Simulation summary

crystal	symmetry	system	theory	remark	result
adlayer of MoCp on Si-terminated hexagonal MoSi2(10-11)	-	1.07 nm² cell	rev-vdW-DF2	the surface itself rearranges; at best metastable in rev-vdW-DF2	Φ at 3.7 adsorbates per nm² 3.74 eV; layer-averaged Bader charge of the adsorbates at a surface density of 3.7 nm⁻² 0.10 e
MoCl5 adsorbed on fluorinated monoclinic ZrO2(-111), with 18.0 F per nm²	-	coverage 0.75 per nm², intact	RPBE-D3//r²SCAN+rVV10	not checked against measurements; the surface is metastable, as it has a lower form; a bond of the surface opens	E_ad (negative values indicate attraction to the surface) -0.32 eV
zinc blende SiC	-	Co_C, charge +1, Co relaxed off the site, like an interstitial beside a vacancy, no free-carrier scattering	HSE06 (partly with r²SCAN force constants) + T-matrix and Boltzmann transport	the same calculation in r2SCAN missed its lab check on dopants that give free carriers; the defect's scattering is probably a little low; may not be converged in the phonon mesh; from a small supercell, whose images affect the defect strongly; rough, as a distortion around the defect is nearly unstable	defect concentration n_d that lowers κ_L by 10% at 300 K 2.3e+18 cm^-3; defect concentration n_d that lowers κ_L by 50% at 300 K 3.1e+19 cm^-3
reaction IrO(cod)* → IrO* + cod* on Ir(211)	-	cod: 1,5-cyclooctadiene	RPBE//rev-vdW-DF2	this method puts whole depositions too far uphill	surface reaction energy ΔE, each adsorbate in its own cell -0.94 eV
Ti(NH3)F2*-to-Ti(NH2)(HF)F* step over the N/Ti-terminated TiN(100) facet	-	-	r²SCAN+rVV10//rev-vdW-DF2	this method puts whole depositions too far uphill	surface reaction energy ΔE, each adsorbate in its own cell 1.43 eV
a free-standing (110) film of 6 cation layers cut from tetragonal (P42/nmc) HfO2	-	indexed on a 3.6 × 3.6 × 5.2 Å cell, at +3% biaxial strain, bare, held to its symmetry	one-shot HSE06 on r²SCAN+rVV10 orbitals and geometries	not checked against measurements	E_rel of the parent bulk at equal strain (ref. unstrained bulk m-phase, P21/c) 224.0 meV per cation
amorphous Ta2O5 with 4.7 OH/nm²	-	reaction AcOH* → AcOH at a full inhibitor layer of acetic acid (bound by AcOH + OH* → C2H3O2* + H2O; 3.9 per nm²), 1.27 nm² cell	transition-state theory on HSE06-D3(BJ)//r²SCAN+rVV10	r2SCAN+rVV10 missed its lab check on layers' densities and losses; an unconfirmed saddle; one patch of a glass that a learned potential made; the saddle may be that of another motion; the slab has a lower form; with estimated vibrations	Arrhenius activation energy of the forward reaction at 250 °C 0.98 eV; decadic logarithm of the rate constant for the forward step in s⁻¹ at 250 °C 4.0; log10 of the back-reaction rate constant in s⁻¹ at 250 °C 5.7
YF3 surface with (010) orientation	-	reaction Y* + F* + HI(g) → YI* + HF(g) at a top Y atom (originally bonded to 8 F), 1.66 nm² cell	rev-vdW-DF2//r²SCAN+rVV10	not checked against measurements	reaction energy for uptake of the ligand 0.26 eV
the gas-phase oxidative addition Ir(CH2CHCH2)(CO)2 + HCl → IrH(CH2CHCH2)Cl(CO)2	-	-	CCSD(T)//ωB97X-D3(BJ)	the same calculation in ωB97M-V missed its lab check on transition metals' reaction enthalpies; the path may end in a higher isomer of the product	enthalpy change of the reaction at 298 K -77.0 kJ/mol
the reaction Ru(C2H4)Cp(CO)2* → RuCp(CO)2* + C2H4* on Ru(0001)	-	-	RPBE//rev-vdW-DF2	the barrier may be far too high, as the path may not begin at the reactant's lowest pose	reaction barrier measured from the adsorbed reactant 1.05 eV
Si(100)-(2×1), with one Cl on each dimer atom	-	surface Si atom (bonded to Cl and 2 Si, and to O of the adsorbate; 1.9 Å below the adsorbate-free surface's top heavy atom; one of 2 alike) beside reacted H2O2 (split into H2O (with no bond to the surface) and O (on Si)), coverage 0.85 per nm²	PBEsol ΔSCF on r²SCAN+rVV10 geometries	other products may be lower	Si 2p3/2 core ionization energy (relative to the vacuum level of the surface with no adsorbate, calibrated using one experimental peak) 106.50 eV; silicon 2p3/2 core-electron binding energy shift (ΔCEBE) from the same level in the substrate 1.49 eV
YAl3N4	Cm	Mn on Y's site, an ordered alloy	DFT (r2SCAN)	-	manganese Bader net charge at a total defect charge of +2 1.64 e; manganese Bader net charge at a total defect charge of +1 1.57 e; manganese Bader net charge at a total defect charge of 0 1.46 e; manganese Bader net charge at a total defect charge of -1 1.25 e